| compound | symmetry | functional | hyperbolic bandwidth [eV] | absorptive part ε_2 of the interband dielectric function averaged from 800 to 2500 nm |
|---|---|---|---|---|
| BaCoSi2 | Pmmn | DFT-r2SCAN | 0.19 | 22 |
| tetragonal ScPdGa₅ intermetallic | #123 | DFT-r2SCAN | 0.00 | 29 |
| Pd3Ga | Cmcm | DFT-r2SCAN | 0.00 | 33 |
| orthorhombic Y₂NiAu intermetallic | #38 | DFT-r2SCAN | 0.00 | 37 |